DFT results

## amorphous In-Ga-Zn oxide (In:Ga:Zn = 2:1:1), Zn atom (bonded to 4 O; 3.26 Å from the defect) at interstitial H (charge -1; as H on metal; nearest metals Ga at 1.7 Å, Ga at 1.7 Å, Ga at 2.8 Å, Ga at 3.1 Å and Zn at 3.3 Å)
LAK on r2SCAN geometries results
remark: such values missed their lab check; a learned potential made the glass; usually not the lowest form at this charge
⁶⁷Zn quadrupolar coupling constant C_Q: -28.2 MHz

## (OH + H)/GaAs(110) (one Ga-OH bond per top Ga, one As-H bond per top As), Cl atom (in Cl3Hf; bonded to Hf; Cl-Hf 2.36 Å) of the adsorbed product of the step O-H* + HfCl4 → O-HfCl3* + HCl, 0.74 nm⁻² coverage
HSE06 ΔSCF on r2SCAN+rVV10 geometries results
remark: not checked against measurements; the surface is metastable, as it has a lower form; the product may have lower forms
Cl 2p3/2 BE shift (reference: Cl attached to Hf in HfCl4 vapor): -3.01 eV

## gaseous sulfur tetrafluoride (SF4), S atom (bonded to 4 F), molecule in isolation
RPBE ΔSCF on r2SCAN+rVV10 geometries results
S 2p3/2 photoelectron peak position on a vacuum-referenced binding-energy scale calibrated with one experimental line: 176.99 eV
XPS chemical shift of S 2p3/2 vs. S bonded to 2 H in H2S(g): 6.79 eV

## polar orthorhombic (Pca21) HfO2, (101) film at -2% biaxial strain, single domain, axis 1 the long one and 3 along the polarization as counted from fluorite
r2SCAN results
remark: not checked against measurements
piezoelectric stress coefficient e33: -1.51 C/m²
piezoelectric stress coefficient e31: -1.67 C/m²
piezoelectric stress coefficient e32: -1.74 C/m²
piezoelectric stress coefficient e15: -0.28 C/m²
piezoelectric stress coefficient e24: 0.63 C/m²